DFT results

HSE06 predicts that Al₂NiRu (space group P4/mmm, tetragonal) has an elastic constant C13 of 107.6 GPa, an elastic constant C33 of 362.1 GPa, an elastic constant C44 of 110.5 GPa, a Poisson's ratio (Hill average) of 0.249, a longitudinal speed of sound in a polycrystal of 7.008 km/s and a transverse speed of sound in a polycrystal of 4.054 km/s. GFN1-xTB (tight binding) gives AlB₄P₃As₂ (space group R3m, rhombohedral) an elastic constant C13 of 54.93 GPa, an elastic constant C33 of 297.1 GPa, an elastic constant C44 of 56.75 GPa, a Poisson's ratio (Hill average) of 0.237, a Vickers hardness (empirical estimate) of 12.19 GPa and a longitudinal speed of sound in a polycrystal of 7.975 km/s. SG4 gives Li₅HF₄ (space group R-3m, rhombohedral) an elastic constant C13 of 22.25 GPa, an elastic constant C33 of 139.2 GPa, an elastic constant C44 of 44.21 GPa, a Poisson's ratio (Hill average) of 0.184, a longitudinal speed of sound in a polycrystal of 7.466 km/s and a transverse speed of sound in a polycrystal of 4.646 km/s. PBEsol predicts that PtCo₄Fe (space group P6/mmm, hexagonal) has an elastic constant C13 of 130.9 GPa, an elastic constant C33 of 414.2 GPa, an elastic constant C44 of 51.86 GPa, a largest spin moment on one atom of 2.676 μB, a Poisson's ratio (Hill average) of 0.329 and a longitudinal speed of sound in a polycrystal of 5.500 km/s. PBEsol predicts that Cd₂GeO₄ (cadmium orthogermanate) (space group I-42d, tetragonal) has an elastic constant C13 of 65.32 GPa, an elastic constant C33 of 103.7 GPa, an elastic constant C44 of 33.38 GPa, a Poisson's ratio (Hill average) of 0.397, a longitudinal speed of sound in a polycrystal of 4.121 km/s and a transverse speed of sound in a polycrystal of 1.705 km/s. r2SCAN gives Cs3Ag2I (space group P4/mmm) an elastic constant C13 of 5.87 GPa, an elastic constant C33 of 16.08 GPa, an elastic constant C44 of 6.64 GPa, a Poisson's ratio (Hill average) of 0.232, a longitudinal speed of sound in a polycrystal of 2.018 km/s and a transverse speed of sound in a polycrystal of 1.192 km/s. PBEsol predicts that hexagonal nickel selenide (space group P6₃/mmc, hexagonal) has an elastic constant C13 of 100.5 GPa, an elastic constant C33 of 201.5 GPa, an elastic constant C44 of 24.34 GPa, a Poisson's ratio (Hill average) of 0.394, a longitudinal speed of sound in a polycrystal of 4.816 km/s and a transverse speed of sound in a polycrystal of 2.011 km/s. r2SCAN gives SnAl₂S (space group I-42d, tetragonal) an elastic constant C13 of 42.67 GPa, an elastic constant C33 of 88.92 GPa, an elastic constant C44 of 38.88 GPa, a Poisson's ratio (Hill average) of 0.279, a longitudinal speed of sound in a polycrystal of 5.311 km/s and a transverse speed of sound in a polycrystal of 2.941 km/s.